Crystal; Space group; Method; Formation energy from the elements [eV per atom]
PaAl3; P6_3/mmc; DFT-PBEsol; -0.23
ZnIn2SnP4; I-42m; DFT (r2SCAN); -0.32
PbGa4O8; C2/m; r2SCAN+rVV10; -1.85
Ta2W2Re; I4/mmm; DFT (r2SCAN); -0.30
ZrNi2RuBe2; Cmmm; DFT (r2SCAN); -0.44
NaLiSrSiO4; I-4; DFT (r2SCAN); -2.79
Mn2FeB2; Cmmm; DFT (r2SCAN); -0.27
MoAl; P-3m1; DFT (r2SCAN); -0.05
TaV8Zn3Ga2C4; P-6m2; DFT (r2SCAN); -0.43
Y3Pa4C10; I4/mmm; DFT (r2SCAN); -0.45
Zr3BeB5; P-62m; DFT (r2SCAN); -0.94
CuBeAlSi2S7; P3_1; DFT (r2SCAN); -0.81
GaAl3N4; P-43m; DFT (r2SCAN); -1.37
SrCdPF; P4/nmm; r2SCAN+rVV10; -2.04
YPaC3; P4/nmm; DFT (r2SCAN); -0.42
HfRuRh2In2; P4/nmm; DFT (r2SCAN); -0.67
Cd16O3S13; P-4m2; r2SCAN+rVV10; -0.85
Ta6Pt8Be15; Fm-3m; DFT (r2SCAN); -0.65
CoNiSi4; R-3m; DFT (r2SCAN); -0.42
Li2ZnBe3B2O8; P-4; DFT (r2SCAN); -2.51
BeGa2SiAs4; I-4; DFT (r2SCAN); -0.37
YAl; Pm-3m; DFT (r2SCAN); -0.44
NaMgZnAlS4; P-42c; DFT (r2SCAN); -1.33
Ca3CdZrTi3O12; P2; HSEsol; -3.17